First-principles data

Na2SnTeO6 [P6322] by DFT-r2SCAN → total magnetic moment per atom 0.0 μB per atom
NiThN2 [No. 123] by DFT-r2SCAN → total magnetic moment per atom 0.0 μB per atom
Sc3Co2In4 [P-6] by DFT-r2SCAN (remark: the magnetic order is undecided) → total magnetic moment per atom 0.1 μB per atom
ReTeSe [F-43m] by r2SCAN+rVV10 → total magnetic moment per atom 0.0 μB per atom
rhombohedral BiI3 by r2SCAN+rVV10 → total magnetic moment per atom 0.0 μB per atom
La2Ir2Al [No. 64] by DFT-r2SCAN → total magnetic moment per atom 0.0 μB per atom
La2Ru [No. 58] by DFT-PBE → total magnetic moment per atom 0.0 μB per atom
4H-Ge [No. 194] by r2SCAN+rVV10 → total magnetic moment per atom 0.0 μB per atom
PdPtBe2 [No. 225] by DFT-PBE → total magnetic moment per atom 0.0 μB per atom
CeNiGa [No. 62] by DFT-r2SCAN (remark: the magnetic order is undecided) → total magnetic moment per atom 0.0 μB per atom
Ca5ZnO6 [No. 12] by DFT-r2SCAN → total magnetic moment per atom 0.0 μB per atom
SmZnPO [No. 166] by DFT-r2SCAN (remark: 4f moments left out) → total magnetic moment per atom 0.0 μB per atom